At the DFT-r2SCAN level, MoV₆Nb (space group Amm2) shows an elastic constant C11 of 238 GPa, an elastic constant C12 of 147 GPa, an elastic constant C13 of 115 GPa, an elastic constant C22 of 221 GPa, an elastic constant C23 of 89.1 GPa and an elastic constant C33 of 254 GPa.
At the DFT-r2SCAN level, Sc5Ru4Al (space group P4/mmm) shows an elastic constant C11 of 241 GPa, an elastic constant C12 of 77.7 GPa, an elastic constant C13 of 87.6 GPa, an elastic constant C33 of 183 GPa, an elastic constant C44 of 49.1 GPa and an elastic constant C66 of 55.6 GPa.
According to DFT-r2SCAN, SnAuNa (space group Pnma) has an elastic constant C44 of 30.2 GPa, an elastic constant C55 of 15.9 GPa and an elastic constant C66 of 15.1 GPa.
At the DFT-r2SCAN level, ZrTaIr2 (space group Amm2) shows an elastic constant C11 of 404 GPa, an elastic constant C12 of 192 GPa, an elastic constant C13 of 203 GPa, an elastic constant C22 of 324 GPa, an elastic constant C23 of 121 GPa and an elastic constant C33 of 397 GPa.
According to r2SCAN+rVV10, CaNTe (space group P2₁/c) has an elastic constant C46 of -5.8 GPa.
According to r2SCAN+U, Ni₃VO₈As (space group C2/m) has an elastic constant C46 of 0.6 GPa.
At the DFT-r2SCAN level, CrMnN₂ (space group P6₃/mmc) shows an elastic constant C11 of 396 GPa, an elastic constant C12 of 89.3 GPa, an elastic constant C13 of 85.5 GPa, an elastic constant C33 of 553 GPa and an elastic constant C44 of 85.4 GPa.
According to DFT-r2SCAN, Sc5Ni4Ru (space group P4/mmm) has an elastic constant C11 of 203 GPa, an elastic constant C12 of 78.8 GPa, an elastic constant C13 of 89.4 GPa, an elastic constant C33 of 178 GPa, an elastic constant C44 of 52.6 GPa and an elastic constant C66 of 50.6 GPa.
According to DFT-r2SCAN, Ni₅MgAs₂ (space group Immm) has an elastic constant C11 of 175 GPa, an elastic constant C12 of 105 GPa, an elastic constant C13 of 121 GPa, an elastic constant C22 of 301 GPa, an elastic constant C23 of 115 GPa and an elastic constant C33 of 201 GPa.
According to DFT-r2SCAN, Ru₂SrBaGe₂ (space group P4mm) has an elastic constant C11 of 131 GPa, an elastic constant C12 of 38.8 GPa, an elastic constant C13 of 17.8 GPa, an elastic constant C33 of 14.9 GPa, an elastic constant C44 of 17.6 GPa and an elastic constant C66 of 61.2 GPa.
At the DFT-r2SCAN level, AlSr₃Si₃ (space group C2/m) shows an elastic constant C46 of 1.5 GPa.
According to r2SCAN+rVV10, BiLa₄SbS₂ (space group P2/m) has an elastic constant C44 of 55.3 GPa, an elastic constant C55 of 54.8 GPa, an elastic constant C66 of 41.3 GPa, an elastic constant C15 of -24.5 GPa, an elastic constant C25 of 22.5 GPa and an elastic constant C35 of 1.9 GPa.
According to DFT-r2SCAN, Sn₂Ir₂Ba₂B (space group C2/m) has an elastic constant C46 of -0.1 GPa.
According to DFT-r2SCAN, InAgLa (space group Imm2) has an elastic constant C11 of 120 GPa, an elastic constant C12 of 34.4 GPa, an elastic constant C13 of 48.0 GPa, an elastic constant C22 of 82.5 GPa, an elastic constant C23 of 39.2 GPa and an elastic constant C33 of 104 GPa.
According to DFT-r2SCAN, Ag8Au3 (space group C2/m) has an elastic constant C44 of 43.3 GPa, an elastic constant C55 of 26.3 GPa, an elastic constant C66 of 44.3 GPa, an elastic constant C15 of -12.9 GPa, an elastic constant C25 of 0.7 GPa and an elastic constant C35 of 13.6 GPa.
At the r2SCAN+rVV10 level, PtLa₄SeS₂ (space group P2/m) shows an elastic constant C44 of 47.0 GPa, an elastic constant C55 of 38.8 GPa, an elastic constant C66 of 34.8 GPa, an elastic constant C15 of -7.3 GPa, an elastic constant C25 of 16.3 GPa and an elastic constant C35 of 4.0 GPa.